DFT results

Task: estimate the DFT (PBEsol) result for HgPb2ICl3 (Cm).
Answer: hole mass (harmonic mean over directions) 0.511 m_e, shear modulus (Hill average) 4.41 GPa, Young's modulus (Hill average) 11.53 GPa, highest zone-centre vibration of the computed cell 177.9 cm⁻¹, Poisson's ratio (Hill average) 0.308 and longitudinal speed of sound in a polycrystal 1.680 km/s

Task: estimate the rVV10 result for Ga5InSe6 (Cm).
Answer: hole mass (harmonic mean over directions) 0.264 m_e, shear modulus (Hill average) 16.46 GPa, Young's modulus (Hill average) 41.47 GPa, highest zone-centre vibration of the computed cell 283.6 cm⁻¹, energy of mixing from GaSe and InSe in the C2/m structure 0.522 meV/atom and Poisson's ratio (Hill average) 0.260

Task: estimate the DFT-LDA result for In4AlAs2P3 (Imm2).
Answer: hole mass (harmonic mean over directions) 0.104 m_e

Task: estimate the r2SCAN meta-GGA result for AgCuCo2O4 (P-6m2).
Answer: hole mass (harmonic mean over directions) 5.234 m_e, shear modulus (Hill average) 64.93 GPa, Young's modulus (Hill average) 175.4 GPa, elastic constant C11 313.8 GPa and elastic constant C12 99.61 GPa

Task: estimate the DFT (PBEsol) result for AuSr2N (R-3m) (remark: doubtful).
Answer: hole mass (harmonic mean over directions) 2.048 m_e

Q: What does SCAN give for CdAl4As4Te (R3m)?
A: The hole mass (harmonic mean over directions) is 0.368 m_e.

Task: estimate the DFT-LDA result for ZnRb2Se2 (Ibam) (remark: doubtful).
Answer: hole mass (harmonic mean over directions) 1.343 m_e

Q: What does HSE06+D3(BJ) give for I4BrCl (P1)?
A: The hole mass (harmonic mean over directions) is 2.011 m_e, the shear modulus (Hill average) is 4.59 GPa, the Young's modulus (Hill average) is 11.88 GPa, the highest zone-centre vibration of the computed cell is 331.3 cm⁻¹, the energy of mixing from I2Br and I2Cl in the P1 structure is 1.327 meV/atom and the Poisson's ratio (Hill average) is 0.293.